When Cu4NH [P-43m] (+2.4% biaxial strain in the (001) plane) is calculated with PBEsol, the min. optical phonon freq. at Γ (imag. as negative) is 43.44 cm^-1.
We ran LDA on SnGeO2 [Cmc21] and found that its calculated VBM–CBM gap is 1.44 eV.
When IrNiGe2 [Pmn21] (+3% biaxial strain in the (001) plane, other dimensions held) is calculated with PET-OMAD-S (machine-learned potential), the strain energy per atom is 29.80 meV per atom and the average in-plane stress (tensile positive) is 10.28 GPa.
We ran PBE on a sheet of TaS2 and found that its lattice parameter a is 3.380 Å, its average distance from each atom to its closest neighbor is 2.480 Å and its thickness t measured between outermost atomic centres is 3.061 Å.
When 211 MAX phase vanadium aluminum carbide (+2% uniaxial strain along [0001]) is calculated with PBEsol, the average DOS within approximately ±0.2 eV of the Fermi level is 0.559 states/eV per atom, the strain energy per atom is 4.284 meV per atom and the uniaxial stress (tension positive) is 5.672 GPa.
When As1 Ga5 In1 P5 [P3m1, #156] (+2% uniaxial strain along [0001]) is calculated with GFN1-xTB (tight binding), the V/N is 23.3 A^3/atom.
When Eu1 Sb2 Si1 [P3m1, #156] is calculated with PBEsol, the lattice parameter a is 3.940 Å, the lattice parameter c is 9.210 Å, the theoretical density is 5.681 g/cm3 and the average distance from each atom to its closest neighbor is 2.703 Å.
When Li1 Sb1 Se2 [Cm, #8] is calculated with r2SCAN (remark: doubtful: the gap is so narrow that the bands may be crossed or inverted), the calculated VBM–CBM gap is 0.12 eV.
When Sn2CSi5 [Cmm2] is calculated with r2SCAN, the maximum first-shell bond length around tin is 2.544 Å.
We ran rSCAN on rock salt lanthanum monotelluride [Fm$\bar{3}$m, #225] and found that its calculated VBM–CBM gap is 0.00 eV. In experiments on it, the band gap is 0 eV (NaCl type, a metal, no gap).
We ran PBEsol+SOC on zinc blende gallium bismuthide (-1% biaxial strain in the (110) plane) and found that its calculated VBM–CBM gap is 0.00 eV.
We ran PBE on Al2 La1 O6 Y1 [P4/mmm, #123] and found that its lattice parameter a is 5.327 Å, its lattice parameter c is 3.757 Å, its theoretical density is 5.884 g/cm3 and its average distance from each atom to its closest neighbor is 2.035 Å.